Calculated properties

β-Si3N4(0001) (6.0 OH/nm², 6.0 NH/nm²) after uptake of 5.3 HF/nm², in-plane supercell area: 1.50 nm2 by r2SCAN+rVV10 (remark: a rebuilt layer, which a real surface needn't reach; the starting surface has a lower form) -> mean Bader charge before the modification, lifted surface Si bonded to 2 F of the added atoms 3.25 e, mean Bader charge after the modification, lifted surface Si bonded to 2 F of the added atoms 3.35 e, average length on the unmodified surface of the back bonds to N that stay intact, for surface Si later lifted and bonded to 2 added F 1.716 angstrom, mean intact Si–N back-bond length after modification for a raised surface Si atom bound to 2 added F 1.680 angstrom
amorphous In-Zn oxide (In:Zn = 2:1), O atom (bonded to 4 In; 2.72 Å from the defect) at interstitial H (charge +1; as a hydroxyl; nearest metals In at 2.6 Å, In at 2.6 Å, In at 2.9 Å, In at 3.4 Å and In at 3.5 Å) by HSE06 on r2SCAN geometries (remark: such values missed their lab check; a learned potential made the glass) -> C_Q(¹⁷O) 3.38 MHz
quartz (silica) [No. 154], nearest-neighbor Li(i)–C(O) pair, spin state with total moment 2 μB for defect charge +1 and 1 μB for defect charge 0, metastable form of the defect at charge +1 by HISS (remark: the pair isn't bound at some charges; such values missed their lab check) -> vertical PL energy, conduction band electron captured by the defect at q = +1 4.96 eV, Franck-Condon photoionization energy for electron release from charge 0 8.02 eV, E_em for hole capture at q = 0 (vertical, if radiative) 0.95 eV, vertical photoionisation energy for hole release from charge state +1 4.02 eV
aqueous [Pb(C3H2O4)(OH)(H2O)2]⁻, distorted seesaw, singlet, ligand bound by 1 carboxyl O; ligand, in any protonation state: malonate by B3LYP-D4/C-PCM with no outer waters -> Pb–O(carboxyl) bond length 2.428 angstrom, bond distance between lead and the hydroxyl oxygen 2.226 angstrom, shortest Pb–OH2 bond length 2.636 angstrom, length of the longest lead–water bond 2.673 angstrom
atomic H adsorbed on Si-terminated tetragonal WSi2(112) precovered with 8.0 Cl per nm², 1.24 nm² cell by rev-vdW-DF2 (remark: the surface itself rearranges; the layer rearranges into a lower form than its reference; may include a further rebuilding of the surface) -> shortest interfacial H–Si bond, adsorbate H to surface Si 1.58 angstrom
cyclo[C(CH2CH3)CH2CH2CH2CH2]* → cyclo[C(CH2CH3)CH2CH2CH2CH]* + H* on the Al-terminated (10-11) surface of Ni2Al3 by harmonic transition-state theory on optB88-vdW//rev-vdW-DF2 (remark: the same calculation in rev-vdW-DF2 missed its lab check on barriers) -> 200 °C forward rate constant, log10(k/s⁻¹) 3.3, 300 °C forward rate constant, log10(k/s⁻¹) 5.1, 400 °C forward rate constant, log10(k/s⁻¹) 6.4, log₁₀(k_−1/s⁻¹), reverse step, per site with θ = 1 for each reacting adsorbate, T = 300 °C 0.3
non-polar orthorhombic (Pbcn) HfO2 with Sr on 3.12% of the cation sites and Nb on 6.25% of the cation sites, stress-free, one quasi-random Hf29Nb2SrO64 cell by r2SCAN+rVV10 -> average Bader charge of Nb 2.90 e, average Bader charge of Hf 2.73 e, average Bader charge of Sr 1.60 e, average Bader charge of O -1.35 e
protonolysis reaction Ga(C2H5)2(OH)(g) + H2O(g) → Ga(C2H5)(OH)2(g) + C2H6(g) by ωB97X-D3(BJ) -> activation entropy at 298 K and 1 bar relative to the separated reactants on the singlet surface -153.8 J/(mol K), ΔZPVE from the separated reactants to the singlet TS -1.4 kJ mol⁻¹
surface reaction CH3F* → CH3* + F* over θ-CuAl2(101) (Al/Cu termination) by optB88-vdW//rev-vdW-DF2 (remark: not checked against measurements) -> ΔE_r (each adsorbed species calculated separately) -2.24 eV
planar-constrained hexagonal h-AlN with 4.17% of the cations replaced by B and 4.17% by Lu, stress-free, Al44B2Lu2N48 SQS supercell, one configuration by DFT (PBEsol) (remark: not checked against measurements) -> relative energy with respect to the wurtzite phase 218.7 meV per formula unit
a-In-Ga-O (cation ratio In:Ga = 1:5), O atom (bonded to 1 In and 2 Ga; 2.98 Å from the defect) at an O vacancy (charge +2; the missing O was bonded to 1 In and 2 Ga; nearest metals Ga at 2.5 Å, In at 2.7 Å, In at 3.4 Å, Ga at 3.6 Å and Ga at 3.7 Å) by LAK on r2SCAN geometries (remark: such values missed their lab check; a learned potential made the glass; includes a lasting rearrangement of the glass) -> C_Q(¹⁷O) 4.55 MHz
the reaction ScCp2Cl(g) + 4 AlH3(N(CH3)3)(g) → Al3Sc(s) + AlCl(g) + 2 CpH(g) + 4 N(CH3)3(g) + 5 H2(g) by CCSD(T) with measured sublimation enthalpies and rev-vdW-DF2's formation energy of the solid -> enthalpy of reaction at 298 K 3.66 eV
chlorine-on-oxygen substitutional defect in InGaZnO4 (amorphous, low density, 5.24 g/cm³) by HSE06 (relaxed in HSE06) (remark: a learned potential made the glass; not checked against measurements; only 4 of 8 sites gave a value; a lower hop is often missed; one hop doesn't show how mobile it is; the sites that gave a value needn't be typical) -> SD of the lowest hop barrier over sites, Cl hopping at charge +1 0.93 eV
titanium nitride [No. 225], (100) cleavage through a layer of substitutional Ir on Ti sites, Ir sheet, 2.79 per nm² or 1 per 4 primitive cells of the plane, charge-balanced cell, separation between atomic planes 2.12 Å apart, outermost atoms Ti and N on either side by r2SCAN meta-GGA (remark: not checked against measurements; may depend on the slab's thickness) -> change in relaxed work of separation per Ir atom (bulk-to-surface segregation energy, negative if embrittling) -1.28 eV, relative shift of the relaxed separation work from the pure-crystal value -19.4 %, relaxed W_sep (total for the two surfaces) 2.38 J/m^2
NH4⁺-assisted Si–Ge cleavage by aqueous HF2⁻ in the SiH2(OH)-GeH3 model of SiGe, explicit solvation by 3 extra waters, 1 molar etchant in preassociated form, associative channel by B3LYP-D4/C-PCM (remark: this method missed its lab check; ωB97M-V's barriers for Ge and SiGe are far above those from measured etch rates) -> Gibbs free energy at 25 °C of the upper point relative to the lower point (points taken from the ωB97M-V barrier) 55.9 kJ mol⁻¹
reaction Zr(CH3O)(MeCp)2* → Zr(MeCp)2* + CH3O* on Si-terminated ZrSi2(021) (axes c < a < b) by r2SCAN+rVV10//rev-vdW-DF2 (remark: the same calculation in rev-vdW-DF2 missed its lab check; the barrier may be far too high, as the top wasn't joined to the reactant; no saddle, as the path falls straight to the products) -> activation energy along the proposed path, from the adsorbed reactant 0.95 eV
monoclinic hafnia, nearest-neighbor Vac(O)–C(O) pair, first O site 4-coordinate by Hf, mean 2.20 Å, second O site 3-coordinate by Hf, mean 2.08 Å, spin-only moments 0 μB (charge +2) and 1 μB (charge +1), charge +1 in a higher-lying local minimum by HSE06 hybrid DFT (remark: it has rearranged away from the named sites; one charge is never the lowest (negative U)) -> (2+/1+) charge transition level above the VBM 4.45 eV, (2+/1+) charge transition level below the CBM 1.27 eV
4H-silicon carbide, nearest-neighbor Sc(Si)–Mg(Si) pair, 4H polytype, charge -1, spin 1, on the hexagonal site of Si and the quasi-cubic site of Si, about C1 symmetry, nucleus: Si with 4 C at 1.85 to 1.89 Å, 3.44 Å from the atom with the most spin by PBEsol on HSE06 geometries (remark: the ground state is unsure) -> spin density integrated over the atom's Voronoi cell 0.008 electrons
gas-phase Cr(CO)5(NH3) fragmentation yielding Cr(CO)5 and NH3 by r2SCAN-D4//ωB97X-D3(BJ) (remark: not checked against measurements) -> bond strength (BDE, 0 K) 1.29 eV
[Ni(HO2)(H2O)5]2+ in water, octahedral, quartet, ligand bound by 1 O, protonated at O; ligand, in any protonation state: peroxide by B3LYP-D4/C-PCM with no outer waters (remark: a ligand is largely a radical, so the oxidation state is only formal) -> Ni–ligand bond length (O donor) 2.107 angstrom, shortest Ni–OH2 bond length 2.062 angstrom, length of the longest nickel–water bond 2.105 angstrom
reaction Mo(PhMe)2* → Mo(cyclo[C(CH2)CHCHCHCHCH])(PhMe)* + H* on Mo(110) precovered with 9.1 O per nm², periodic surface cell of 1.75 square nanometres by harmonic transition-state theory on r2SCAN+rVV10//rev-vdW-DF2 (remark: the same calculation in rev-vdW-DF2 missed its lab check on clean surfaces' barriers; the barrier may be too high, as the path starts above the reactants' lowest state; the layer rearranges into a higher form than its reference, and a lower one may exist) -> log₁₀(k_−1/s⁻¹), reverse step, per site with θ = 1 for each reacting adsorbate, T = 300 °C -12.1
Ga at the coincidence boundary between Mo (110) and TiN (001), solute replacing Mo, d = 3.2 Å from the interface plane, solute density 1/0.84 nm⁻², coincidence cell 12:10, twist 26.2°, ε(TiN) = -1.9%, -4.1% by r2SCAN meta-GGA (remark: not checked against measurements; an idealized interface, with no sites tried inside the TiN) -> segregation energy ΔE_seg from a bulk Mo substitutional site (negative if bound) -0.18 eV
SiCl4 on Si-terminated CoSi2(111) pre-covered with 3.4 EtCp nm⁻², periodic surface cell of 1.49 square nanometres by rev-vdW-DF2 (remark: the layer has a lower arrangement that the search missed) -> length of the Cl–Si bond in the adsorbed state 2.04 angstrom
AlN(10-10), with one OH on each top Al and one H on each top N, band of the O-H stretch of OH bonded to Al (one mode per cell) at the reacting site after the step O-H* + MoO2Cl2 → O-MoO2Cl* + HCl, 0.9 nm² cell by r2SCAN+rVV10 (remark: the product may have lower forms) -> harmonic frequency 3829 1/cm, anharmonic vibrational frequency in the Morse approximation 3642 1/cm, ν̃_harm with H replaced by ²H 2789 1/cm
AlTiN2 [No. 141], Bi diffusion by exchange with a vacancy, ordered alloy, substitutional on the N site, paired with a N vacancy by RPBE on r2SCAN geometries (remark: the same calculation in r2SCAN missed its lab check; diffusion in real samples may be far faster) -> equilibrium-vacancy diffusion activation energy with the chemical potential set by N2 5.20 eV
noncentrosymmetric orthorhombic Pca2₁ polymorph of ZrO2, in-plane lattice fixed to the polar phase's (101) plane at +1% biaxial strain, most stable orientation of this phase by HSE06 on r2SCAN+rVV10 geometries (remark: not checked against measurements) -> calculated band-gap energy 5.49 eV
germanium, nearest-neighbor O(i)–S(Ge) pair, at the measured lattice, charge +1, spin 1/2, about C1 symmetry, nucleus: Ge with 3 Ge at 2.43 to 2.45 Å, with the most spin by DD-PBE0 on HSE06 geometries -> spin density integrated over the atom's Voronoi cell 0.333 electrons
Y/V co-substituted Pca2₁ HfO2 (Y on 9.38% of cation sites, V on 9.38% of cation sites), stress-free, Hf26Y3V3O64 SQS supercell, one configuration by DFT-LDA (remark: not checked against measurements) -> unit-cell dimension a 5.221 angstrom, lattice constant b 4.972 angstrom, c-axis lattice constant 5.021 angstrom
diffusion of the pair of substitutional Mg and a vacancy on Si sites along the (011) twin boundary in C54 TiSi2, conventional cell with a the shortest and c the longest edge by DFT (PBEsol) (remark: not checked against measurements) -> defect segregation energy, E_seg, from the TiSi2 bulk to the boundary (negative for attraction) -0.86 eV
Ti3AlC(001)/m-HfO2(001)/Ti3AlC(001) stack, Hf atom (bonded to 4 O at 1.96 to 2.34 Å, 1 Al at 3.05 Å and 1 La at 3.33 Å; bonded to the added La; 2.8 Å into the monoclinic HfO2(001) from the electrode's outer plane) at La on Ti's site (0.5 Å outside the electrode's outer plane) in a stack by LAK ΔSCF on r2SCAN geometries (remark: atoms' shifts narrowly missed their lab check; one small model of the interface; atoms move off their sites; the stack's own moments are left out; without the defect, a final state screened by an electron from the metal, up to 1 eV under the poorly screened one; a final state screened by an electron from the metal, up to 1 eV under the poorly screened one; the frozen core made Hf's shifts 21% too large in test molecules) -> Hf 4f core-level shift (CLS) referenced to the same atom in the defect-free cell -0.33 eV
gaseous InHF, name: fluorohydridoindium by binary-encounter-Bethe (BEB) theory on G0W0 levels//ωB97X-D3(BJ) (remark: not checked against measurements) -> total ionisation cross section σ_ion for 10 eV electrons 0.124 Å², total ionisation cross section σ_ion for 12 eV electrons 0.335 Å², total ionisation cross section σ_ion for 15 eV electrons 0.919 Å², total ionisation cross section σ_ion for 20 eV electrons 2.07 Å², total ionisation cross section σ_ion for 30 eV electrons 3.65 Å², total ionisation cross section σ_ion for 50 eV electrons 5.31 Å²
O at a subsurface interstitial site of Si-terminated IrSi(011), b < a < c setting, least strongly bound O of an adlayer of 10.2 nm⁻² (8/cell), others kept on the surface, lowest-energy site at 2.15 to 4.3 Å depth by rev-vdW-DF2 (remark: the layer reconstructs the surface, and other reconstructions may be lower) -> smallest of the three oxygen vibration frequencies in the rigid-lattice approximation 265 1/cm, median of the three oxygen vibration frequencies in the rigid-lattice approximation 674 1/cm, O vib. freq. (fixed host, max. of 3 modes) 753 1/cm